DFT results

When LaIrAuGa2 (P4/nmm) is calculated with hybrid DFT (HSE06), the DOS near EF (about ±0.2 eV) is 0.531 states/eV per atom. We ran DFT (r2SCAN) on a slab cut parallel to the (001) plane of GaInCa₃ (about 8 Å thick ({110} on the underlying tetragonal axes), with Y for the outermost Ca) (remark: doubtful) and found that its DOS near EF (about ±0.2 eV) is 0.889 states/eV per atom. When a (101) slab of Co₄LaCaGe₄ (P4/mmm, No. 123) (11.1 Å film) is calculated with hybrid DFT (HSE06), the DOS near EF (about ±0.2 eV) is 0.310 states/eV per atom. When a (101̄0) slab of InIrHf (P6̄2m, No. 189) (15.5 Å film) is calculated with DFT-PBEsol, the DOS near EF (about ±0.2 eV) is 0.568 states/eV per atom. When Zr₃Se₄Te₂ (C2/m, No. 12) is calculated with MS1, the DOS near EF (about ±0.2 eV) is 0.084 states/eV per atom. When a (100) slab of Cu₂PdHf₂ (P4/mbm, No. 127) (13.6 Å film) is calculated with vdW-DF, the DOS near EF (about ±0.2 eV) is 0.855 states/eV per atom. We ran optPBE-vdW on a slab cut parallel to the (110) plane of AgYMg₂ (about 7 Å thick, with Cd for the outermost Mg) and found that its DOS near EF (about ±0.2 eV) is 0.811 states/eV per atom. We ran hybrid DFT (HSE06) on the (010) surface of SrZnGa2 (Cmcm) (10.6 Å film) (remark: doubtful) and found that its DOS near EF (about ±0.2 eV) is 0.280 states/eV per atom. When a (110) slab of CrB-type YGe (11.8 Å film) is calculated with hybrid DFT (HSE06), the DOS near EF (about ±0.2 eV) is 0.544 states/eV per atom. We ran hybrid DFT (HSE06) on the (11-20) surface of ScMoC2 (P63/mmc) (6.2 Å film) and found that its DOS near EF (about ±0.2 eV) is 0.377 states/eV per atom. We ran hybrid DFT (HSE06) on a (110) slab of Pt₃TaMg₂ (P4/mmm, No. 123) (8.1 Å film) and found that its DOS near EF (about ±0.2 eV) is 0.461 states/eV per atom. When a sheet of Hf3V2S10 (C2/m) (2 layers) is calculated with DFT (r2SCAN), the DOS near EF (about ±0.2 eV) is 0.315 states/eV per atom, the spin polarisation near the Fermi level is 89.81 % and the largest atomic spin magnetic moment is 1.181 μ_B. When ZnRu₂W (Fm3̄m, No. 225) is calculated with DFT (r2SCAN), the DOS near EF (about ±0.2 eV) is 0.119 states/eV per atom. When a (100) slab of IrZrP (Pnma, No. 62) (13.0 Å film) is calculated with HISS, the DOS near EF (about ±0.2 eV) is 0.168 states/eV per atom. When a (100) slab of NiRhNb (Amm2, No. 38) (9.6 Å film) is calculated with DFT-PBEsol, the DOS near EF (about ±0.2 eV) is 0.811 states/eV per atom. We ran hybrid DFT (HSE06) on PtIrGe₂ (P2₁/m, No. 11) and found that its DOS near EF (about ±0.2 eV) is 0.121 states/eV per atom. We ran MS-B86bl on a (100) slab of NiSc₃C₄ (Immm, No. 71) (8.5 Å film) and found that its DOS near EF (about ±0.2 eV) is 0.415 states/eV per atom. We ran HISS on a (110) slab of Rh₅Hf₄Sc (P4/mmm, No. 123) (4.6 Å film) and found that its DOS near EF (about ±0.2 eV) is 0.504 states/eV per atom. We ran DFT-PBEsol on the (11-20) surface of LaFe (R-3m) (5.9 Å film) and found that its DOS near EF (about ±0.2 eV) is 1.117 states/eV per atom, its spin polarisation near the Fermi level is -7.40 % and its largest atomic spin magnetic moment is 1.235 μ_B. When Ni₄Pd₃Pt (I4/mmm, No. 139) is calculated with optB86b-vdW+SOC, the DOS near EF (about ±0.2 eV) is 1.639 states/eV per atom, the largest atomic spin magnetic moment is 0.720 μ_B and the maximum on-site orbital magnetic moment (absolute value) is 0.114 μ_B. When ZnRhScMg (F4̄3m, No. 216) is calculated with DFT-PBEsol, the DOS near EF (about ±0.2 eV) is 0.590 states/eV per atom, the mean carrier speed at the Fermi energy is 5.844 10⁵ m/s, the G_VRH is 37.31 GPa, the E_Hill is 99.98 GPa, the single-crystal elastic constant C11 is 131.4 GPa and the single-crystal elastic constant C12 is 90.46 GPa. When MnScSi (P4/nmm, No. 129) is calculated with hybrid DFT (HSE06), the DOS near EF (about ±0.2 eV) is 0.465 states/eV per atom, the spin polarisation near the Fermi level is 2.23 % and the largest atomic spin magnetic moment is 3.451 μ_B. We ran r2SCAN+rVV10 on a (101̄0) slab of Y₃AsS₂ (P3̄m1, No. 164) (3.4 Å film) (remark: doubtful) and found that its DOS near EF (about ±0.2 eV) is 0.096 states/eV per atom. When a (110) slab of CoMn₂Cr (P4/mmm, No. 123) (4.0 Å film) is calculated with optPBE-vdW (remark: doubtful), the DOS near EF (about ±0.2 eV) is 1.030 states/eV per atom, the spin polarisation near the Fermi level is -2.39 % and the largest atomic spin magnetic moment is 2.723 μ_B. We ran hybrid DFT (HSE06) on a (100) slab of Al₅W₂ (P4/mbm, No. 127) (18.2 Å film) and found that its DOS near EF (about ±0.2 eV) is 0.348 states/eV per atom. We ran DFT (r2SCAN) on PdNi4 (C2/m) and found that its DOS near EF (about ±0.2 eV) is 1.274 states/eV per atom, its spin polarisation near the Fermi level is -78.70 % and its largest atomic spin magnetic moment is 0.788 μ_B. When the (110) surface of FePd4 (I4/m) (12.9 Å film) is calculated with optPBE-vdW, the DOS near EF (about ±0.2 eV) is 0.978 states/eV per atom, the spin polarisation near the Fermi level is -48.23 % and the largest atomic spin magnetic moment is 3.243 μ_B. We ran mBEEF on the (100) surface of HfCo2B2 (I4/mmm) (3.4 Å film) and found that its DOS near EF (about ±0.2 eV) is 1.082 states/eV per atom. We ran GAM on a (100) slab of CuScY (P4/nmm, No. 129) (11.1 Å film) and found that its DOS near EF (about ±0.2 eV) is 1.326 states/eV per atom. When Ta₂CN (P6̄m2, No. 187) is calculated with optB88-vdW, the DOS near EF (about ±0.2 eV) is 0.517 states/eV per atom. When a (010) slab of MoW₃Nb (Fmm2, No. 42) (4.5 Å film) is calculated with DFT-PBEsol, the DOS near EF (about ±0.2 eV) is 1.002 states/eV per atom. We ran DFT-PBEsol on a (110) slab of CuAg₄Mg₅ (P4/mmm, No. 123) (9.1 Å film) and found that its DOS near EF (about ±0.2 eV) is 0.415 states/eV per atom.